First-principles data

1. triclinic Na3LiWO5 (P-1), (001) facet, 14.1 Å thick film: GAM electron affinity 1.13 eV
2. orthorhombic TiNbMoCo (Imm2), (010) facet, 4.3 Å thick film: PBEsol WF 4.00 eV
3. tetragonal ZrCo4P2 (P4_2/mnm), (001) facet, 5.2 Å thick film: r²SCAN computed bandgap energy 0.00 eV
4. tetragonal Ni5PbAs (P4/mmm): HSEsol density of states within about 0.4 eV of the Fermi energy 0.379 states/eV per atom
5. triclinic NbSe2IBr (P-1), Te-on-I substitution (Te_I), site fraction 1/6: r2SCAN+D3(BJ) unit-cell parameter a 6.783 Å, b-axis length 6.916 Å, unit-cell edge length c 7.681 Å, doped-site bond distance d_avg, averaged over the 2 nearest neighbours 2.897 Å, relative variation of the volume per atom -0.613 %
6. hexagonal Ba2PtCuSb2 (P-6m2), neutral C in an interstitial position (C_i), pure-element reservoirs, 24-atom supercell: PBEsol E_form 3.14 eV
7. monoclinic TiSn2TaS8 (P2/m), two-dimensional crystal, layer count 1: r2SCAN+D3(BJ) (remark: doubtful) density of states within about 0.2 eV of the Fermi energy 0.169 states/eV per atom
8. monoclinic Mn3FeB2C2 (Pm): PBEsol+DMFT computed bandgap energy 0.00 eV
9. rhombohedral double perovskite Ba2BiTaO6, Ge-on-Ta substitution (Ge_Ta), site fraction 1/4: r²SCAN substitution energy E_sub 6.49 eV
10. tetragonal TaPd11Sn4 (P4/mmm), middle dopant–dopant configuration: r²SCAN pair association energy (negative favors association) -0.049 eV
11. Na3Ba3PBi2 (P-62m): PBEsol incompressibility 29 GPa
12. Sr2NiPt5Ga8 (Cm), middle pair: HISS density of states within about 0.4 eV of the Fermi energy 0.322 states/eV per atom
13. hexagonal Ti4CuGaN2 (P-6m2), neutral Ga antisite on the N site (Ga_N), pure-element reservoirs, 32-atom supercell: HSE06 (remark: doubtful: it includes the strain energy of another functional's geometry) E_form 7.90 eV
14. LaZnRhGe2 (I-4m2), neutral Rh vacancy, 25-atom cell, from the pure elements: r²SCAN E_form 1.23 eV
15. ZrNi2Ga, (110)-oriented slab, t ≈ 8 Å, outermost Ga atoms replaced with Ge: r²SCAN WF 3.74 eV
16. monoclinic Y8P4Se3 (C2/m), neutral P vacancy (V_P) (site 2 of 3), supercell of 30 atoms: r²SCAN average outward displacement of the defect's nearest neighbors 0.035 Å, maximum host-atom displacement 0.043 Å
17. monoclinic CsAgAu2Se2 (C2/m), neutral Au vacancy (V_Au), supercell of 36 atoms: mTASK (remark: doubtful: a missing or small moment may come from starting with too little spin, or none) computed maximum bandgap in the neighbourhood of the Fermi energy 3.005 eV
18. tetragonal Sr2MgAg4Ga3 (P-4m2), neutral Mg antisite on the Ga site (Mg_Ga) (5-fold site), supercell of 30 atoms: PBEsol density of states within about 0.4 eV of the Fermi energy 0.501 states/eV per atom
19. cubic TiAuZn2 (Fm-3m), neutral Au antisite on the Zn site (Au_Zn), pure-element reservoirs, 32-atom supercell: r²SCAN E_form -0.32 eV
20. monoclinic LiVF6 (C2/m), (010) facet, 10.8 Å thick film: HSE06 electron affinity 6.53 eV
21. In3Ni2 (P-3m1), Er atom occupying an In lattice site (11-fold site), site fraction 1/18: r²SCAN density of states within about 0.4 eV of the Fermi energy 0.439 states/eV per atom, near-E_F spin polarization -20.41 %, net magnetic moment of the simulation cell (spin only) 2.75 Bohr magnetons, largest single-site spin moment (m_max) 2.669 Bohr magnetons
22. RhPd, (11-20)-oriented slab, t ≈ 10 Å, outermost Pd atoms replaced with Pt: PBEsol WF 5.16 eV
23. B20 NiSi, Nb-on-Si substitution (Nb_Si), site fraction 1/16: HSE06 substitution energy E_sub 0.04 eV
24. Sc2PTe2 (R-3m): LDA density of states within about 0.2 eV of the Fermi energy 0.507 states/eV per atom